Ba2HgAsBi (110) (Cmc21, #36), 9.2 Å thick / DFT-HSE06 / electron affinity 1.7 eV
NiO2 (P63mc, #186), 2D slab, 1-layer-thick film / rVV10 / electron affinity 7.0 eV
K4OBr2 (100) (I4/mmm, #139), 7.7 Å thick / PBEsol+D3 / electron affinity 1.2 eV
Mg2HfO4 (100) (C2/m, #12), 10.6 Å thick / DFT (LDA) / electron affinity 2.5 eV
Cs2SnHgBr6 (11-20) (R-3, #148), 12.0 Å thick / DFT-HSE06 / electron affinity 4.3 eV
Bi3PS3 (010) (P21/m, #11), 10.2 Å thick / DFT (LDA) / electron affinity 4.6 eV
Li2Ba2PSb (11-20) (P-6m2, #187), 9.4 Å thick / r²SCAN+D4 / electron affinity 1.9 eV
Ba3ZnN2O (110) (P4/mmm, #123), 5.7 Å thick / DFT-HSE06 / electron affinity 1.2 eV
KHBr2 (100) (I4/mcm, #140), 14.5 Å thick / DFT-HSE06 / electron affinity 1.9 eV
Cs4ZnAs2 (11-20) (R-3m, #166), 12.3 Å thick / DFT-PBEsol / electron affinity 1.8 eV
VNICl3 (P-1, #2), 2D slab, 2L / rVV10 / electron affinity 5.6 eV
Pb5Sn2Se7 (010) (C2/m, #12), 13.4 Å thick / DFT-HSE06 / electron affinity 3.4 eV
Sr2SbBr, film, in (001) orientation,, ~10 Å slab cut parallel to {100} of the cubic parent structure, with Bi occupying the outermost Sb sites / DFT-r2SCAN / electron affinity 2.7 eV
BiSF (Pnma, #62), 2D slab, 1-layer-thick film / DFT (LDA) / electron affinity 4.3 eV
ZrS2 (Fd-3m), (001) surface, 5.1 Å film / DFT (LDA) / electron affinity 4.9 eV
Hg2ZnTe3 (11-20) (P3m1, #156), 4.5 Å thick / DFT-HSE06 / electron affinity 3.4 eV
CdCl2, 2D slab / DFT-PBEsol / electron affinity 3.9 eV
K4AgCl5 (I4), (100) surface, 4.8 Å film / N12-SX / electron affinity 1.6 eV
Al2AsSb (010) (Pmc21, #26), 21.7 Å thick / optB88-vdW / electron affinity 4.0 eV
In2TeS4 (100) (I4/m, #87), 7.3 Å thick / WC / electron affinity 4.0 eV
GeAsSe (C2/m), sheet, 2 layers / r²SCAN+D3(BJ)-ATM / electron affinity 4.1 eV
Hf2S3Se (P-3m1, #164), 2D slab, 2L / r²SCAN+D3(BJ) / electron affinity 5.2 eV
Cs3K2AuAs2, film, in (11-20) orientation,, approximately 9 Å thick, indexed in the ordered unit cell, with Ag on the outermost Au sites / rev-vdW-DF2 / electron affinity 2.6 eV
BaTa2O6 (110) (C2/m, #12), 14.3 Å thick / DFT-HSE06 / electron affinity 1.8 eV